Simulation summary

[vdW-DF2] Ag₂Cs₃Cl₃Br₂ (#69), Se atom occupying a Cl lattice site (next to 6 Cs), 1 in 9: net spin magnetisation per cell = 0.945 μB
[r2SCAN meta-GGA] Li₄HF₃ (#221), neutral F-site vacancy, 32-atom cell: net spin magnetisation per cell = 1 μB, largest local magnetic moment (spin contribution) = 0.011 μB
[r2SCAN+rVV10] delafossite AlCuO₂ (#166), Ni atom occupying an Al lattice site, 1 in 7: net spin magnetisation per cell = 1 μB, largest local magnetic moment (spin contribution) = 1.473 μB
[HSE12] Mo₇CrN₈ (molybdenum chromium nitride) (#156), Bi atom occupying a Mo lattice site (site 3 of 3), 1 in 14: net spin magnetisation per cell = 3.449 μB, largest local magnetic moment (spin contribution) = 2.465 μB
[AM05] AlYGeO₅ (#55), Mg atom occupying an Al lattice site, 1 in 4: net spin magnetisation per cell = 1 μB, largest local magnetic moment (spin contribution) = 0.364 μB
[rMS-RPBEl] YVO₄ (yttrium vanadium oxide) (#63), Pb atom occupying an Y lattice site, 1 in 6: net spin magnetisation per cell = 1 μB, largest local magnetic moment (spin contribution) = 0.260 μB
[r2SCAN meta-GGA] BaLa₂PdO₅ (barium lanthanum palladium oxide) (#127), Cl atom occupying an O lattice site (6-fold site), 1 in 20: net spin magnetisation per cell = 1 μB, largest local magnetic moment (spin contribution) = 0.635 μB
[HISS] Cs₂NaMnH₆ (cesium sodium manganese hydride) (#164), neutral Mn-site vacancy, 60-atom cell: net spin magnetisation per cell = 13 μB, largest local magnetic moment (spin contribution) = 2.730 μB
[EV93] orthorhombic BaSi2 (Pnma), Ti substituting for Ba (9-fold site), 1 in 8: net spin magnetisation per cell = 1.998 μB, largest local magnetic moment (spin contribution) = 1.432 μB
[SCAN+rVV10] AlLi₂BS₄ (#82), Be atom occupying a B lattice site, 1 in 8 (remark: doubtful: the moment doesn't fit the electron count, so bands are partly filled on this k-mesh): net spin magnetisation per cell = 0.750 μB, largest local magnetic moment (spin contribution) = 0.054 μB
[r2SCAN+D3(BJ)-ATM] α-PbO2-type GeO₂, Be atom occupying a Ge lattice site, 1 in 16: net spin magnetisation per cell = 2 μB, largest local magnetic moment (spin contribution) = 0.449 μB
[r2SCAN+D3(BJ)-ATM] Rb2TaSCl5 (I4mm), Sb substituting for S, 1 in 4: net spin magnetisation per cell = 1 μB, largest local magnetic moment (spin contribution) = 0.371 μB